r2SCAN+rVV10 predicts that a P63/mmc Ti(0001)/I-42d CuGaS2(110) junction, lattice match 2 (remark: this method failed a lab check: work of separation) has a work of separation of 2.97 J m⁻².
r2SCAN+rVV10 with HSE06 band edges gives F-43m AgI(110)/I-42d CuAlSe2(110) a barrier height for holes going from AgI to CuAlSe2 of -0.493 eV and a barrier height for electrons going from CuAlSe2 to AgI of -0.527 eV.
a dielectric-dependent hybrid with spin–orbit coupling gives the β-(AlxGa1−x)2O3 (x = 0.375)/β-AlInxGa1−xO3 (x = 0.5) heterojunction grown on β-Ga2O3(−201) (remark: this method failed a lab check: barrier for holes) a barrier height for holes going from β-Al0.75Ga1.25O3 to β-AlIn0.5Ga0.5O3 of -0.332 eV.
r2SCAN+rVV10 with HSE06 band edges predicts that F-43m BP(110)/R3m RbIO3(11-20) has a barrier height for holes going from BP to RbIO3 of 0.0774 eV and a barrier height for electrons going from RbIO3 to BP of -1.56 eV.
r2SCAN+rVV10 gives a Pm-3m FeRh(100)/P63/mmc Ru(10-10) junction a minimum atom–atom distance between film and substrate of 2.27 Å.
r2SCAN+rVV10 predicts that SrPd2P2 in I4/mmm has an E_f of -0.9 eV per atom.
HSE06 with r2SCAN's spin-orbit shift predicts that monolayer ScOBr stacked on monolayer WSTe has a calculated band gap Eg of WSTe of 1.65 eV and a calculated band gap Eg of ScOBr of 4.83 eV.
r2SCAN+rVV10 with HSE06 band edges predicts that F-43m BeSe(110) on Ia-3 Sc2O3(110) has a barrier height for holes going from BeSe to Sc2O3 of 3.30 eV and a barrier height for electrons going from Sc2O3 to BeSe of 0.948 eV.
r²SCAN predicts that Ru3Ir/amorphous ZrO2 (remark: a learned potential made the glass) has an electrode work function (WF) after interface cleavage of 4.56 eV and an unrelaxed work of separation of 2.10 J m⁻².
r2SCAN with hybrid band edges predicts that the amorphous AlLaO3–4H-SiC interface (remark: a learned potential made the glass; this method failed a lab check: barrier for electrons) has a conduction band discontinuity (AlLaO3 relative to 4H-SiC) of 0.792 eV.
r2SCAN+rVV10 predicts that an I4/mcm CuAl2(110)/P63/mmc Ti3AlC2(0001) junction has a work of separation of 3.60 J m⁻², a minimum atom–atom distance between film and substrate of 2.63 Å and a contact potential difference Φ(CuAl2) − Φ(Ti3AlC2) of -0.377 eV.
r2SCAN+rVV10 with HSE06 band edges predicts that R-3m Ca2PI(10-14)/F-43m InP(110) has a barrier height for holes going from Ca2PI to InP of -0.315 eV and a barrier height for electrons going from InP to Ca2PI of 0.628 eV.
r2SCAN+rVV10 predicts that a Fm-3m Ag(111)/R-3m UO2F2(0001) junction (remark: this method failed a lab check: work of separation) has a work of separation of 0.507 J m⁻².
HSE06 with spin–orbit coupling gives the AlxGa1−xP (x = 0.375)/AlxGa1−xP (x = 0.5625) heterojunction grown on Al0.5625Ga0.4375P(001) a barrier height for electrons going from Al0.375Ga0.625P to Al0.5625Ga0.4375P of -0.109 eV, a barrier height for holes going from Al0.375Ga0.625P to Al0.5625Ga0.4375P of 0.120 eV, a calculated band gap Eg of Al0.375Ga0.625P of 2.23 eV and a calculated band gap Eg of Al0.5625Ga0.4375P of 2.24 eV.
r2SCAN+rVV10 gives a Cmcm Zr3AlN(001)/P-4m2 CdZnTe2(100) [zincblende (110)] junction (remark: this method failed a lab check: work of separation) a work of separation of 1.58 J m⁻².
r2SCAN+rVV10 with HSE06 band edges gives Fd-3m Si(110)/I41/amd ScVO4(101) a barrier height for holes going from Si to ScVO4 of 3.23 eV and a barrier height for electrons going from ScVO4 to Si of 0.202 eV.
r²SCAN gives Ga2AsP(001) with a LaSi2 overlayer a γ_int of 0.145 J m⁻².
HSE06 with spin–orbit coupling gives the AlxGa1−xAs (x = 0.1875)/Al0.8125Ga0.1875As0.625Sb0.375 heterojunction grown on GaAs(001) a barrier height for electrons going from Al0.1875Ga0.8125As to Al0.8125Ga0.1875As0.625Sb0.375 of 0.0308 eV, a barrier height for holes going from Al0.1875Ga0.8125As to Al0.8125Ga0.1875As0.625Sb0.375 of -0.330 eV, a calculated band gap Eg of Al0.1875Ga0.8125As of 1.53 eV and a calculated band gap Eg of Al0.8125Ga0.1875As0.625Sb0.375 of 1.23 eV.
r2SCAN+rVV10 gives a P2/c ZnWO4(110)/Fm-3m ZrO2(110) junction a work of separation of 2.58 J m⁻², a minimum atom–atom distance between film and substrate of 1.98 Å and an interface dipole potential step ΔV of 1.49 eV.
r2SCAN+rVV10 gives Ir(111) on SrF2(111) (fluorite structure) (remark: this method failed a lab check: a work of adhesion's change between two substrates) a work of separation of 0.540 J m⁻², an effective work of adhesion min(W_sep, 2γ_metal) of 0.540 J m⁻² and a Young contact angle θY of 144 °.
r2SCAN+rVV10 with HSE06 band edges predicts that I-4 ZnIn2Te4(100)/Pbam PbZrO3(001) has a barrier height for holes going from ZnIn2Te4 to PbZrO3 of 0.203 eV and a barrier height for electrons going from PbZrO3 to ZnIn2Te4 of -1.88 eV.
r2SCAN+rVV10 predicts that a P-3m1 Ta2C(0001)/R-3 MgTiO3(01-12) junction has a minimum atom–atom distance between film and substrate of 2.05 Å and an interface dipole potential step ΔV of 1.78 eV.
r2SCAN+rVV10 predicts that a Fm-3m Pd(100)/Cmc21 MoP2(111) junction, lattice match 4 has a work of separation of 3.69 J m⁻², a minimum atom–atom distance between film and substrate of 2.27 Å and a contact potential difference Φ(Pd) − Φ(MoP2) of 0.337 eV.
r²SCAN predicts that Sc5Co2In4 in Pbam has a first-stage gravimetric Al uptake capacity of 1.9 %.
r2SCAN+rVV10 with HSE06 band edges gives the R-3m PtCoO2(0001)/P-3m1 Ge2Sb2Te5(0001) contact (remark: this method failed a lab check: a barrier's change between two metals on one substrate) an n-SBH of 0.0135 eV and a p-SBH of 0.319 eV.
r2SCAN+rVV10 predicts that a Pm-3m AuZn(110)/Fm-3m Rh(100) junction, lattice match 4 has a work of separation of 4.33 J m⁻², a minimum atom–atom distance between film and substrate of 2.59 Å and a contact potential difference Φ(AuZn) − Φ(Rh) of -0.348 eV.
r2SCAN+rVV10 predicts that an Im-3m Na(110)/P21/m Ta2Se3(10-1) junction has a work of separation of 0.841 J m⁻², a minimum atom–atom distance between film and substrate of 2.83 Å and a contact potential difference Φ(Na) − Φ(Ta2Se3) of -1.67 eV.
r2SCAN+rVV10 predicts that a Fm-3m Al(100)/Fd-3m Fe3O4(100) junction has a work of separation of 2.23 J m⁻², a minimum atom–atom distance between film and substrate of 1.77 Å and a contact potential difference Φ(Al) − Φ(Fe3O4) of -0.542 eV.
r²SCAN predicts that IrPd2 in Cmcm has a modulus of rigidity of 90 GPa and a Young's modulus of 240 GPa.
HSE06 with r2SCAN's spin-orbit shift predicts that monolayer GaS stacked on monolayer PtTeSe has a calculated band gap Eg of PtTeSe of 1.13 eV and a calculated band gap Eg of GaS of 3.30 eV.
r2SCAN+rVV10 gives a F-43m ZnSe(111)B/R3m InSe(0001) junction, lattice match 2 a work of separation of 0.430 J m⁻², a minimum atom–atom distance between film and substrate of 2.47 Å and an interface dipole potential step ΔV of 0.617 eV.
a dielectric-dependent hybrid with spin–orbit coupling predicts that the NaTaO3/KTaO3 heterojunction grown on K0.5Ag0.5TaO3(001) (remark: this method failed a lab check: barrier for electrons) has a barrier height for electrons going from NaTaO3 to KTaO3 of -0.368 eV.